Computed values

## SrCuSb (P63/mmc)
vdW-DF-cx results
density of electronic states g(E) within roughly 0.2 eV on either side of the Fermi level: 0.117 states/eV per atom